r²SCAN+rVV10 predicts that HfCl4 adsorbed on a full inhibitor layer of 1,3-diisopropylimidazol-2-ylidene (bound by IiPr → IiPr*; 1.3 per nm²) on bare Cu(111) slab (simulation cell cross-section 1.48 nm²) (remark: it binds more strongly between the inhibitors) has a shortest distance from the molecule's Hf to an inhibitor's H of 3.17 Å, a height of the precursor's Hf above the undisturbed layer's top heavy atom of 0.9 Å and a net Bader charge of the adsorbed molecule of -0.03 e.
optB88-vdW//r²SCAN+rVV10 gives the reaction Cl* + RuO4 → RuO4Cl* (bound by one of its O in the place of that Cl) on α-cristobalite SiO2(101) surface with 4.9 Cl atoms per nm² (simulation cell cross-section 1.63 nm²) (remark: r2SCAN+rVV10 missed its lab check on barriers) an activation barrier (from the adsorbed state) of 1.34 eV and a transition-state energy (relative to the separated reactants) of 0.91 eV.
rev-vdW-DF2//r²SCAN+rVV10 predicts that the reaction MoOCl4 → MoOCl3* + Cl* at a full inhibitor layer of aniline (bound by aniline → C6H6N* + ½ H2; 2.7 per nm²), less one molecule per cell, on bare W(110) slab (simulation cell cross-section 1.48 nm²) (remark: not checked against measurements; from a constrained structure, not a true saddle; its electronic state is in doubt) has an activation barrier (from the adsorbed state) of 0.49 eV.
r²SCAN+rVV10 gives the reaction HfCl4 → HfCl3* + Cl* on amino-functionalized HfO2(001) (monoclinic phase, μ-NH2 coverage 3.8/nm², μ-OH coverage 3.8/nm²) (simulation cell cross-section 1.06 nm²) (remark: the slab has a lower form) a Bader charge of the reacting N atom at the transition state of -1.38 e and a Bader charge of the reacting Cl atom at the transition state of -0.72 e.
transition-state theory on rev-vdW-DF2//r²SCAN+rVV10 predicts that the reaction [CH3O3S]* + Ru(tmm)(CO)3 → [CH3O3S]Ru(tmm)(CO)2* + CO (Ru(tmm)(CO)3 = tricarbonyl(trimethylenemethane)ruthenium) at a full inhibitor layer of methanesulfonic acid (bound by MeSO3H → CH3SO3* + ½ H2; 5.6 per nm²) on bare TiN(100) (1.78 nm² cell, gas at 10 Pa) (remark: not checked against measurements; its electronic state is in doubt; with estimated vibrations) has a Arrhenius activation energy of the reaction from the adsorbed state (250 °C) of 1.80 eV and a log10 of the rate constant of the reaction from the adsorbed state in s⁻¹ (250 °C) of -6.1.
rev-vdW-DF2//r²SCAN+rVV10 gives the reaction O-H* + Ru(PhEt)(Et-chd) → O-Ru(PhEt)(Et-chd·H)* (Ru(PhEt)(Et-chd) = (1-ethyl-1,4-cyclohexadiene)(ethylbenzene)ruthenium) on amorphous InGaZnO4 with 6.9 OH per 100 Å² of surface (simulation cell cross-section 1.16 nm²) (remark: not checked against measurements; one patch of a glass that a learned potential made; the slab has a lower form) a reaction energy (from the separated reactants to the adsorbed products) of -0.72 eV.
r²SCAN+rVV10 predicts that the reaction RuO4 → RuO3* + O* at a full inhibitor layer of butanoic acid (bound by nPrCOOH → C4H7O2* + ½ H2; 6.3 per nm²), less one molecule per cell, on bare Ru(0001) slab (simulation cell cross-section 1.57 nm²) (remark: not checked against measurements; the inhibitors move aside, over an unknown barrier; the top may be a constrained point on the way into the layer) has a transition-state energy (relative to the separated reactants) of -0.47 eV and a shift of the transition-state energy by the inhibitor (inhibited less uninhibited surface, each at its best site) of 4.79 eV.